At the r²SCAN level, neutral V_{La} (10-fold site) in triclinic La2Cu2P3 [P-1] (28-atom supercell) shows a DOS near EF (about ±0.4 eV) of 0.436 states/eV per atom.
At the LDA+U level, Zn_{Ga} in trigonal GaAl5As2Sb4 [P3m1] (1 out of 4) (remark: doubtful) shows a total magnetization of the cell of 0.000 Bohr magnetons and a maximum local spin moment of 0.000 Bohr magnetons.
According to optB88-vdW, tetragonal HfTaAu [P4/nmm] has a calculated bandgap of 0.0 eV.
According to r²SCAN, the (110) facet of tetragonal Co2PtNi2 [I4/mmm] (5.5 Å thick) has a DOS near EF (about ±0.2 eV) of 1.106 states/eV per atom, a spin polarisation of the electronic states near the Fermi level of -69.50 % and a maximum local spin moment of 2.104 Bohr magnetons.